{"compound": "anhydrous calcium sulfate", "space_group": "F4̄3m", "system": "+2% uniaxial strain along [111], other dimensions held", "method": "GGA-PBE", "calculated band gap [eV]": 4.89}
{"compound": "HfTa", "space_group": "Cmmm", "method": "GGA-PBEsol", "calculated band gap [eV]": 0.00}
{"compound": "Sr2TiSnO6", "space_group": "I4/m", "system": "+1% biaxial strain in the (001) plane, other dimensions held", "method": "GGA-PBEsol", "calculated band gap [eV]": 2.91}
{"compound": "TiZrS₂Se₂", "space_group": "P3̄m1", "method": "MS2", "calculated band gap [eV]": 0.00}
{"compound": "bismuth oxyselenide", "space_group": "I4/mmm", "method": "DFT-LDA", "calculated band gap [eV]": 0.48}
{"compound": "lead zirconate titanate 50/50", "space_group": "R3m", "system": "+1% biaxial strain in the (0001) plane, other dimensions held", "method": "HSE03", "calculated band gap [eV]": 3.91}
{"compound": "PbCdSSe", "space_group": "P3m1", "method": "GGA-PBEsol", "calculated band gap [eV]": 0.46}
{"compound": "WMoSe₂Te₂", "space_group": "P6̄m2", "system": "-1% uniaxial strain along [11-20]", "method": "HSE06@PBE", "calculated band gap [eV]": 1.10}